AlCl2 on the Al/Cu-terminated (101) facet of the θ phase of CuAl2 was studied in r²SCAN+rVV10//rev-vdW-DF2 (remark: the same calculation in rev-vdW-DF2 missed its lab check), where its reaction energy of formation from solid aluminum, gaseous HCl and gaseous H2 equals -3.17 eV.

adsorbed NH2 on Me-amd-precovered (2.4 nm⁻²) Ru(10-15) (1.69 nm² cell, Me-amd: N,N'-dimethylacetamidinate) was studied in RPBE//rev-vdW-DF2 (remark: the same calculation in rev-vdW-DF2 missed its lab check on clean surfaces), where its energy of formation from NH3(g) and H2(g) equals 0.11 eV.

Within hybrid DFT (HSE06), H interstitial near the Ge(001) interface with Al2O3 (0.2 Å into the Ge from interface 1, the upper (001) face of Ge against Al2O3, bonded to 1 O at charge +1, bonded to 1 Ge at charge -1, Fermi level at the VBM of Ge, against H2 molecules) (remark: one site in one model; not converged with the cell's size; not checked against measurements) is found to have a defect formation energy E_f for q = 0 of 0.70 eV.

an O vacancy defect near the polar-face SiO2/4H-SiC interface, model no. 3 (a-SiO2/4H-SiC(000-1) (C face), interface 2, 5.2 Å into the a-SiO2, site with 2 Si neighbours, EF = E_VBM(4H-SiC), vs. O2 molecules) was studied in DFT (r2SCAN) (remark: one site in one model; not converged with the cell's size; not checked against measurements), where its defect formation energy E_f for q = +2 equals 5.66 eV.

RuF adsorbed on Ru/Si-terminated CsCl-type RuSi(110) precovered with 14.4 Ru per nm² (slab area 0.97 × 10⁻¹⁴ cm² per cell) was studied in RPBE//rev-vdW-DF2 (remark: the same calculation in rev-vdW-DF2 missed its lab check on clean surfaces; the surface itself rearranges; the program warned about an electronic state), where its reaction energy of formation from solid ruthenium, gaseous HF and gaseous H2 equals -0.98 eV and its change in adsorbate binding energy from the clean surface (positive = weakened, negative = strengthened) equals -1.83 eV.

Within optB88-vdW//rev-vdW-DF2, Ni(CH3N(CH3)CH2CHN(CH3)CH3)Cl2 adsorbed on the Al-terminated NiAl(100) surface (remark: the same calculation in rev-vdW-DF2 missed its lab check; some starts fell apart, so it may be short-lived) is found to have a reaction energy of formation from solid nickel and the gases CH4, NH3, HCl and H2 of -0.28 eV.

Within hybrid DFT (HSE06), a near-interface H_i at the GaAs(001)/pseudomorphic In0.5Ga0.5P interface (4.2 Å into the GaAs from interface 1, bonded to 1 As + 1 Ga at charge +1, bonded to 1 Ga at charge -1, Fermi level at the VBM of GaAs, against H2 molecules) (remark: one site in one model; not checked against measurements) is found to have a defect formation energy E_f for q = +1 of 0.80 eV and a defect formation energy E_f for q = 0 of 2.02 eV.

SiH2Cl adsorbed on Si-terminated IrSi(011) (axes b < a < c) precovered with 4.4 PF3 per nm² (slab area 1.57 × 10⁻¹⁴ cm² per cell) was studied in r²SCAN+rVV10//rev-vdW-DF2 (remark: the same calculation in rev-vdW-DF2 missed its lab check on clean surfaces), where its formation energy E_f with respect to gaseous SiH4, HCl and H2 equals -1.74 eV and its change in adsorbate binding energy from the clean surface (positive = weakened, negative = strengthened) equals 0.95 eV.

H_i near the interfaces of the ZrO2/SiO2/Si(001) stack (0.3 Å into the amorphous SiO2 from interface 4, the lower (001) face of Si against SiO2, bonded to 1 O at charge +1, bonded to 1 Si at charge -1, Fermi level at the VBM of Si, against H2 molecules) was studied in DFT (r2SCAN) (remark: one site in one model; its depth differs with its charge; not checked against measurements), where its defect formation energy E_f for q = +1 equals 0.64 eV and its defect formation energy E_f for q = -1 equals 1.06 eV.

HfHNF adsorbed on the Hf/N termination of HfN(100) was studied in rev-vdW-DF2 (remark: this method missed its lab check), where its formation energy relative to Hf(s), HF(g), NH3(g) and H2(g) equals -3.40 eV.

Within rev-vdW-DF2, Al(CH3) on the (001) face of Al/Cu-terminated η2-CuAl in the b < c < a setting (remark: this method missed its lab check) is found to have a reaction energy of formation from solid aluminum, gaseous CH4 and gaseous H2 of 0.30 eV.

CH2 adsorbed on Mo(110) with a precoverage of 2.9 (CH3)3CN nm⁻² (slab area 1.75 × 10⁻¹⁴ cm² per cell) was studied in RPBE//rev-vdW-DF2 (remark: the same calculation in rev-vdW-DF2 missed its lab check on clean surfaces), where its energy of formation from CH4(g) and H2(g) equals 1.04 eV.

self-trapped holes (a peroxide at charge +2) in amorphous In-Ga oxide (In:Ga = 1:5) (mean over sites at the VBM, electron chemical potential at the CBM, referenced to the defect-free host film) was studied in DD-PBE0 (remark: a learned potential made the glass; not checked against measurements, and a related check on crystals missed), where its E^f (q = +2) equals 5.27 eV.

Within rev-vdW-DF2, Mo(N(CH3)2) adsorbed on Si-terminated Mo3Si(110) precovered with 14.8 Si per nm² (slab area 1.35 × 10⁻¹⁴ cm² per cell) (remark: this method missed its lab check on clean surfaces; the layer has a lower arrangement that the search missed) is found to have a formation energy relative to Mo(s), CH4(g), NH3(g) and H2(g) of 1.05 eV and a change in adsorbate binding energy from the clean surface (positive = weakened, negative = strengthened) of -0.65 eV.

Within r²SCAN+rVV10//rev-vdW-DF2, cyclo[C(CH2CH3)(SiI)CHCHCHCH] adsorbed on Ni/Si-terminated NiSi(010) (axes b < a < c) (remark: the same calculation in rev-vdW-DF2 missed its lab check; some starts fell apart, so it may be short-lived) is found to have a formation energy referenced to gas-phase CH4, SiH4, HI and H2 of 4.20 eV.

SiH2Cl adsorbed on Si-terminated CoSi2(111) precovered with 3.4 (EtCp) per nm² (1.49 nm² cell) was studied in rev-vdW-DF2 (remark: this method missed its lab check on clean surfaces; the layer has a lower arrangement that the search missed), where its formation energy E_f with respect to gaseous SiH4, HCl and H2 equals -0.93 eV.

a Ga vacancy near the interface of SiO2 on the polar faces of GaN (3.3 Å into the GaN from interface 1, the Ga face, (0001), of GaN against SiO2, at a site bonded to 4 N, Fermi level at the VBM of GaN, against α-Ga) was studied in DFT (r2SCAN) (remark: one site in one model; not checked against measurements), where its defect formation energy E_f for q = 0 equals 7.13 eV and its defect formation energy E_f for q = -1 equals 7.73 eV.

Ni(CH2CHCH2)Cp adsorbed on Ni-terminated δ-Ni2Si(100) (axes b < a < c) precovered with 3.8 Cl per nm² (slab area 1.05 × 10⁻¹⁴ cm² per cell) was studied in rev-vdW-DF2 (remark: this method missed its lab check on clean surfaces), where its formation energy relative to gaseous Ni(CH2CHCH2)Cp equals -2.33 eV and its change in adsorbate binding energy from the clean surface (positive = weakened, negative = strengthened) equals 0.92 eV.

Ni(CO) on the Si-terminated (111) surface of NiSi2 precovered with 15.6 Ni/nm² (slab area 1.15 × 10⁻¹⁴ cm² per cell) was studied in r²SCAN+rVV10//rev-vdW-DF2 (remark: the same calculation in rev-vdW-DF2 missed its lab check on clean surfaces), where its formation energy relative to Ni(s), CH4(g), H2O(g) and H2(g) equals 1.70 eV and its change in adsorbate binding energy from the clean surface (positive = weakened, negative = strengthened) equals 0.57 eV.

CH2C(O)CHCO(ads) on Rh(100) was studied in rev-vdW-DF2 (remark: this method missed its lab check), where its formation energy E_f with respect to gaseous CH4, H2O and H2 equals 3.48 eV.

CH2OH on the (211) surface of iridium precovered with 12.8 fluorine atoms per nm² (slab area 1.09 × 10⁻¹⁴ cm² per cell) was studied in optB88-vdW//rev-vdW-DF2 (remark: the same calculation in rev-vdW-DF2 missed its lab check on clean surfaces), where its formation energy E_f with respect to gaseous CH4, H2O and H2 equals 0.02 eV.

a near-interface V_Ga for SiO2 on polar-face Al0.25Ga0.75N (5.8 Å into the Al0.25Ga0.75N from interface 1, the metal face, (0001), of Al0.25Ga0.75N against SiO2, at a site bonded to 4 N, Fermi level at the VBM of Al0.25Ga0.75N, against α-Ga) was studied in DFT (r2SCAN) (remark: one site in one model; not checked against measurements), where its defect formation energy E_f for q = 0 equals 7.38 eV and its defect formation energy E_f for q = -1 equals 8.44 eV.

Ga_i near the amorphous SiO2/amorphous InGaZnO4 interface, model 2 (7.0 Å into the amorphous InGaZnO4 from interface 2, bonded to 4 O at charge +3, Fermi level at the VBM of amorphous InGaZnO4, against α-Ga) was studied in hybrid DFT (HSE06) (remark: one site in one model; includes a wider rearrangement of the stack; the defect moves or rebonds away from this site; not converged with the cell's size; a hybrid's energy for a metal is a doubtful reference; not checked against measurements), where its defect formation energy E_f for q = +3 equals -7.71 eV.

Within hybrid DFT (HSE06), O_i in amorphous InGaZnO4 with a low mass density of 4.75 g/cm³ (site where it relaxes to a peroxide ion in the 0 charge state, one O coordinated to In at 2.17 and 2.25 Å, the other to Zn at 2.09 Å and In at 2.16 Å, Fermi level at the CBM, relative to ½O2) (remark: a learned potential made the glass; not checked against measurements, and a related check on crystals missed; a single hole may be bound too weakly; one site in one model; includes a lasting rearrangement of the glass) is found to have an E^f (q = -1) of -0.04 eV.